Calculated properties

Task: estimate the TM result for Pt on the Al site (site 2 of 2) in D022 tantalum trialuminide (1 out of 27).
Answer: density of states within about 0.4 eV of the Fermi level 0.276 states/eV per atom

Task: estimate the LDA result for intermetallic Hf5W [Cmmm, no. 65].
Answer: density of states within about 0.4 eV of the Fermi level 1.128 states/eV per atom

Q: What does r2SCAN give for Pd on the Co site (8-fold site) in intermetallic MnCo3Ga4 [P4/mmm, no. 123] (1 out of 12) (remark: doubtful: it relaxed to a cell whose proportions differ from the given one's by over 8%)?
A: The density of states within about 0.4 eV of the Fermi level is 0.393 states/eV per atom, the spin polarisation near the Fermi level is -8.67 %, the net spin moment of the cell is 8.693 μB and the largest spin moment on one atom is 3.320 μB.

Q: What does r2SCAN+SOC give for a neutral Y interstitial in Y3Pd12Bi [P4/mmm] (32-atom cell)?
A: The density of states within about 0.4 eV of the Fermi level is 0.289 states/eV per atom.

Q: What does HSE06 give for a neutral missing Ba atom in Ba2CuO2F2 [I4/mmm, no. 139] (35 atoms/cell)?
A: The density of states within about 0.4 eV of the Fermi level is 0.111 states/eV per atom.

Q: What does LDA give for the cobalt aluminum silicide Co2AlSi [P21, no. 4]?
A: The density of states within about 0.4 eV of the Fermi level is 0.793 states/eV per atom, the spin polarisation near the Fermi level is -7.15 % and the largest spin moment on one atom is 0.149 μB.

Q: What does r2SCAN+SOC give for La10Ge3As3 [P31m, no. 157]?
A: The density of states within about 0.4 eV of the Fermi level is 0.915 states/eV per atom.

Q: What does HISS give for the nickel germanide Ni5Ge3 [P63/mcm, no. 193]?
A: The density of states within about 0.4 eV of the Fermi level is 0.229 states/eV per atom.

Task: estimate the HSE06+D3(BJ) result for HfZrTa2Te8 [P-3m1].
Answer: density of states within about 0.4 eV of the Fermi level 0.384 states/eV per atom

Task: estimate the r2SCAN result for a neutral missing Ca atom in intermetallic CaMnIn5 [P4/mmm, no. 123] (28 atoms/cell).
Answer: density of states within about 0.4 eV of the Fermi level 0.439 states/eV per atom, net spin moment of the cell 0.000 μB and largest spin moment on one atom 4.016 μB

Task: estimate the PBEsol result for Zn on the Rh site in manganese rhodium cobalt germanide MnRhCoGe [F-43m, no. 216] (1 out of 8).
Answer: density of states within about 0.4 eV of the Fermi level 0.393 states/eV per atom, spin polarisation near the Fermi level 47.49 %, net spin moment of the cell 39 μB and largest spin moment on one atom 3.316 μB

Task: estimate the HISS result for Zn on the Mn site in intermetallic MnFe4 [R-3m, no. 166] (1 out of 7).
Answer: density of states within about 0.4 eV of the Fermi level 0.286 states/eV per atom, spin polarisation near the Fermi level -36.22 %, net spin moment of the cell 99.77 μB and largest spin moment on one atom 3.769 μB

Q: What does MS-B86bl give for Ge on the Pd site (site 1 of 2) in alpha-NbPd3 (6.67% Ge doping)?
A: The density of states within about 0.4 eV of the Fermi level is 0.533 states/eV per atom.

Task: estimate the HSE06 result for In on the Al site in calcium palladium aluminum germanide Ca2Pd4AlGe3 [P-4m2, no. 115] (1 out of 4).
Answer: density of states within about 0.4 eV of the Fermi level 0.401 states/eV per atom

Task: estimate the HSE03 result for Al substituting for Mg (13-fold site) in Mg6CoSn2 [P-62m] (1 in 18).
Answer: density of states within about 0.4 eV of the Fermi level 0.323 states/eV per atom

Q: What does rev-vdW-DF2 give for Sn substituting for Ga in a sheet of Ni3GaTe2 (25% Sn)?
A: The density of states within about 0.4 eV of the Fermi level is 0.637 states/eV per atom.

Task: estimate the PBEsol result for Ga substituting for Sn in Sn2Si3C2Ge3 [C2] (1 in 6).
Answer: density of states within about 0.4 eV of the Fermi level 0.223 states/eV per atom

Q: What does HSE06 give for W on the vanadium site (site 1 of 2) in tantalum niobium vanadium nitride Ta2NbV2N5 [P3m1, no. 156] (1 out of 8)?
A: The density of states within about 0.4 eV of the Fermi level is 0.077 states/eV per atom.

Q: What does HISS give for Pt4LiCu11 [Pmmm] (middle pair)?
A: The density of states within about 0.4 eV of the Fermi level is 0.220 states/eV per atom.

Q: What does r2SCAN give for the titanium indium nitride Ti2InN [P63/mmc, no. 194]?
A: The density of states within about 0.4 eV of the Fermi level is 0.512 states/eV per atom.

Q: What does r2SCAN+SOC give for a neutral Au-on-Ag antisite (next to 3 Ag, 6 Au and 3 In) in Au5Ag4In3 [Cm] (36-atom cell) (remark: doubtful)?
A: The density of states within about 0.4 eV of the Fermi level is 0.259 states/eV per atom.

Q: What does BEEF-vdW give for the cesium rubidium silver bromide CsRbAg2Br6 [I-4m2, no. 119]?
A: The density of states within about 0.4 eV of the Fermi level is 0.301 states/eV per atom and the energy of mixing from RbAgBr3 and CsAgBr3 in the I4/m structure is 2.093 meV/atom.

Task: estimate the r2SCAN+rVV10 result for intermetallic Ru2FeAl [P4/mmm, no. 123].
Answer: density of states within about 0.4 eV of the Fermi level 0.588 states/eV per atom, spin polarisation near the Fermi level 18.93 % and largest spin moment on one atom 2.992 μB

Task: estimate the r2SCAN result for Na on the Li site in lithium ruthenium oxide LiRuO3 [R-3c, no. 167] (1 out of 8) (remark: doubtful: a missing or small moment may come from starting with too little spin, or none).
Answer: density of states within about 0.4 eV of the Fermi level 0.613 states/eV per atom